Formula & System & Method & Remark & Distance from Li to each of its 6th through 7th closest C neighbors [Å] & k_stretch(Li–C) for the 6th–7th nearest C [eV/Å²] & Distance from Li to each of its 8th through 9th closest C neighbors [Å] & k_stretch(Li–C) for the 8th–9th nearest C [eV/Å²] \\
\hline
cubic diamond (C) & Li interstitial, charge -1 & HSE & from a small supercell, whose images affect the defect strongly & 1.81 & 7.5 & 1.88 & 5.0 \\